Computed values

* P1 Pt1 Te1 [Pbcn, #60]: r2SCAN+rVV10 number of electrons in occupied 5p states per Te atom 4.1, occupied Te 5p band center relative to the valence band maximum -3.06 eV
* ordered TiPdIn₀.₅Al₀.₅ [P-6m2, #187]: r2SCAN number of electrons in occupied 3d states per Ti atom 2.8, band center ε_3d − EF of occupied Ti states -1.72 eV, number of electrons in occupied 4d states per Pd atom 9.2, band center ε_4d − EF of occupied Pd states -3.82 eV, number of electrons in occupied 5s states per In atom 1.2, band center ε_5s − EF of occupied In states -6.47 eV
* Cl5 Mn1 Pb1 Rb1 [C2/c, #15]: r2SCAN+U+rVV10 number of electrons in occupied 4p states per Rb atom 6.0, occupied Rb 4p band center relative to the valence band maximum -9.24 eV, number of electrons in occupied 6s states per Pb atom 2.0, occupied Pb 6s band center relative to the valence band maximum -5.95 eV, number of electrons in occupied 6p states per Pb atom 1.2, number of electrons in occupied 3d states per Mn atom 5.2
* Na2HgSiS4 [I-4]: r2SCAN+rVV10 number of electrons in occupied 5d states per Hg atom 9.9, occupied Hg 5d band center relative to the valence band maximum -5.97 eV, number of electrons in occupied 3p states per Si atom 2.2, number of electrons in occupied 3p states per S atom 4.9, occupied S 3p band center relative to the valence band maximum -1.95 eV
* Mn3 O6 Pa1 [P1, #1]: r2SCAN+U number of electrons in occupied 3d states per Mn atom 5.1, occupied Mn 3d band center relative to the valence band maximum -2.92 eV, number of electrons in occupied 6d states per Pa atom 1.6, occupied Pa 6d band center relative to the valence band maximum -4.62 eV, number of electrons in occupied 5f states per Pa atom 1.5, occupied Pa 5f band center relative to the valence band maximum -2.85 eV
* CsCuO2 [Cmcm]: r2SCAN number of electrons in occupied 5p states per Cs atom 5.9, occupied Cs 5p band center relative to the valence band maximum -7.55 eV, number of electrons in occupied 3d states per Cu atom 9.0, occupied Cu 3d band center relative to the valence band maximum -3.12 eV, number of electrons in occupied 2p states per O atom 5.1, occupied O 2p band center relative to the valence band maximum -2.51 eV
* Ge3 Mg2 Rh2 [C2/m, #12]: r2SCAN number of electrons in occupied 4d states per Rh atom 8.6, band center ε_4d − EF of occupied Rh states -3.17 eV, number of electrons in occupied 4s states per Ge atom 1.5, band center ε_4s − EF of occupied Ge states -9.24 eV, number of electrons in occupied 4p states per Ge atom 3.0, band center ε_4p − EF of occupied Ge states -4.00 eV
* Ga4 Mg1 Pt3 Y2 [P-4m2, #115]: r2SCAN number of electrons in occupied 4p states per Ga atom 2.4, band center ε_4p − EF of occupied Ga states -3.15 eV
* Al3 Au2 Sr2 [C2/m, #12]: r2SCAN number of electrons in occupied 5d states per Au atom 9.6, band center ε_5d − EF of occupied Au states -5.61 eV, number of electrons in occupied 3p states per Al atom 2.7, band center ε_3p − EF of occupied Al states -2.98 eV
* La5Y11O24 [P1]: r2SCAN number of electrons in occupied 2p states per O atom 4.9, occupied O 2p band center relative to the valence band maximum -1.38 eV
* Nb6 Pt1 Sb1 [Pm-3, #200]: r2SCAN number of electrons in occupied 5p states per Sb atom 3.3, band center ε_5p − EF of occupied Sb states -4.54 eV
* As1 Ba2 F7 [C2/c, #15]: r2SCAN number of electrons in occupied 2p states per F atom 5.7, occupied F 2p band center relative to the valence band maximum -2.66 eV
* Ba3Zn3Bi [P63/m]: r2SCAN number of electrons in occupied 6p states per Bi atom 4.9, band center ε_6p − EF of occupied Bi states -1.71 eV
* Fr2 Pb1 Tl2 [C2/c, #15]: r2SCAN number of electrons in occupied 6s states per Tl atom 1.6, band center ε_6s − EF of occupied Tl states -6.01 eV, number of electrons in occupied 6p states per Tl atom 1.8, band center ε_6p − EF of occupied Tl states -2.22 eV, number of electrons in occupied 6s states per Pb atom 1.7, band center ε_6s − EF of occupied Pb states -8.06 eV
* Al4 Ba2 Ga3 Zn1 [P-4m2, #115]: r2SCAN number of electrons in occupied 4p states per Ga atom 2.6, band center ε_4p − EF of occupied Ga states -2.75 eV, number of electrons in occupied 3p states per Al atom 2.3, band center ε_3p − EF of occupied Al states -2.99 eV
* C6H6FeN3O2S [P-1]: r2SCAN+rVV10 number of electrons in occupied 2p states per N atom 3.1, occupied N 2p band center relative to the valence band maximum -5.50 eV, number of electrons in occupied 1s states per H atom 0.7, occupied H 1s band center relative to the valence band maximum -5.44 eV, number of electrons in occupied 3p states per S atom 4.2, occupied S 3p band center relative to the valence band maximum -3.57 eV
* As2 Gd2 O2 V1 Zn1 [P-4m2, #115]: r2SCAN number of electrons in occupied 2p states per O atom 4.8, band center ε_2p − EF of occupied O states -4.76 eV
* Au1 Ir3 La2 Si4 [P-4m2, #115]: r2SCAN number of electrons in occupied 5d states per La atom 2.3, band center ε_5d − EF of occupied La states -2.92 eV, number of electrons in occupied 4f states per La atom 0.2, band center ε_4f − EF of occupied La states -2.13 eV, number of electrons in occupied 5d states per Ir atom 8.1, band center ε_5d − EF of occupied Ir states -3.05 eV
* Sc3MgPt2 [Pmc21]: r2SCAN number of electrons in occupied 3d states per Sc atom 1.9, band center ε_3d − EF of occupied Sc states -2.04 eV, number of electrons in occupied 5d states per Pt atom 9.0, band center ε_5d − EF of occupied Pt states -3.69 eV
* N1 S1 Zr6 [R32, #155]: r2SCAN number of electrons in occupied 4d states per Zr atom 2.9, band center ε_4d − EF of occupied Zr states -1.61 eV, number of electrons in occupied 2p states per N atom 4.1, band center ε_2p − EF of occupied N states -4.77 eV, number of electrons in occupied 3p states per S atom 4.3, band center ε_3p − EF of occupied S states -5.90 eV
* Al1 Cu1 Pt1 [C2/m, #12]: r2SCAN number of electrons in occupied 5d states per Pt atom 9.1, band center ε_5d − EF of occupied Pt states -4.22 eV, number of electrons in occupied 3d states per Cu atom 9.7, band center ε_3d − EF of occupied Cu states -3.31 eV, number of electrons in occupied 3p states per Al atom 2.4, band center ε_3p − EF of occupied Al states -4.72 eV
* Ge1 La1 Y1 [I4/mmm, #139]: r2SCAN number of electrons in occupied 5d states per La atom 2.0, band center ε_5d − EF of occupied La states -1.48 eV, number of electrons in occupied 4f states per La atom 0.1, band center ε_4f − EF of occupied La states -1.21 eV, number of electrons in occupied 4d states per Y atom 2.0, band center ε_4d − EF of occupied Y states -1.60 eV
* Y2Os2Ge2B [C2/m]: r2SCAN number of electrons in occupied 4d states per Y atom 2.0, band center ε_4d − EF of occupied Y states -2.70 eV, number of electrons in occupied 5d states per Os atom 7.1, band center ε_5d − EF of occupied Os states -2.95 eV, number of electrons in occupied 4s states per Ge atom 1.3, band center ε_4s − EF of occupied Ge states -9.42 eV
* Au1 Fr1 H2 [R-3m, #166]: r2SCAN+rVV10 number of electrons in occupied 5d states per Au atom 9.7, occupied Au 5d band center relative to the valence band maximum -1.74 eV, number of electrons in occupied 1s states per H atom 1.4, occupied H 1s band center relative to the valence band maximum -1.77 eV